Relaxed structures from a DFT study of these cases:
- bulk wurtzite Zn0.67Mg0.33O; ordered alloy with zigzag chains of the rarer cation, stress-free
- bulk fcc Pd; stress-free
- a shorted capacitor of wurtzite Zn0.67Mg0.33O (0001) between Pd(111) electrodes; 8 cation planes thick, ordered alloy with zigzag chains of the rarer cation, fcc Pd strained to fit the film, abrupt single-domain model

They can include metastable forms, forms that only their symmetry keeps from distorting, and reference structures, such as a clean host or a free molecule. Many lattices were held, and may come from another functional. Learned potentials proposed many of the starting structures, and made any amorphous part.

A periodic stack of film and electrode (8 Mg, 24 O, 20 Pd and 16 Zn atoms), relaxed in r2SCAN+rVV10 with its third lattice vector free:
68
Lattice="5.6074 0 0 -2.8037 4.8578 0 0.4681 2.3962 31.9593" pbc="T T T"
Zn -0.006 3.239 0.023
Mg 2.789 4.86 0.047
O 2.803 1.617 1.894
O -0.001 3.253 2.001
O 2.82 4.863 2.005
Zn 4.658 1.63 2.565
Zn 1.881 3.224 2.567
Mg -0.917 4.879 2.587
O 4.663 1.617 4.544
O 1.872 3.239 4.546
O -0.943 4.867 4.55
Zn -0.005 3.238 5.147
Mg 2.794 4.862 5.145
Zn 2.801 1.625 5.171
O 2.808 1.609 7.144
O 0.002 3.238 7.128
O 2.82 4.853 7.115
Zn 4.685 1.613 7.74
Zn 1.875 3.238 7.734
Mg -0.927 4.85 7.74
O 4.671 1.594 9.722
O 1.863 3.232 9.716
O -0.958 4.842 9.702
Zn 2.792 1.601 10.314
Zn -0.013 3.228 10.319
Mg 2.796 4.837 10.337
O 2.782 1.59 12.295
O -0.022 3.239 12.299
O 2.815 4.841 12.303
Zn 4.66 1.604 12.882
Zn 1.855 3.219 12.886
Mg -0.939 4.845 12.951
O 4.637 1.597 14.859
O 1.832 3.227 14.861
O -0.984 4.845 14.929
Zn 2.782 1.631 15.496
Zn -0.028 3.197 15.491
Mg 2.732 4.84 15.496
O 2.798 1.634 17.47
O -0.007 3.203 17.466
O 2.753 4.846 17.457
Mg -0.96 4.847 17.962
Zn 4.658 1.606 18.227
Zn 1.851 3.232 18.226
Pd 0.486 2.42 20.402
Pd 3.289 2.435 20.404
Pd 1.875 4.854 20.404
Pd -0.919 4.857 20.56
Pd 0.486 4.036 22.694
Pd 3.26 4.035 22.692
Pd -0.932 6.495 22.691
Pd 1.872 6.471 22.66
Pd 1.867 3.225 24.902
Pd 4.673 3.239 24.895
Pd 0.457 5.666 24.897
Pd 3.25 5.666 24.89
Pd 0.453 2.418 27.109
Pd 3.301 2.392 27.089
Pd 1.806 4.819 27.084
Pd -0.959 4.895 27.088
Pd 3.237 4.029 29.17
Pd 1.886 6.363 29.346
Pd 0.324 4.02 29.352
Pd -0.905 6.545 29.354
O 2.295 2.361 31.4
O -0.425 4.011 31.385
O 2.31 5.686 31.38
Zn 3.263 4.024 31.852
